Calculated properties

We ran DFT (r2SCAN) on Ti at the Σ3 (112)[1-10] symmetric tilt grain boundary of bcc W (W substitutional site, 1.4 Å off the boundary plane, 1 solute/0.74 nm²) (remark: this method missed its lab check) and found that its segregation energy from substitutional solution in bulk tungsten (negative when the solute is bound) is 0.17 eV.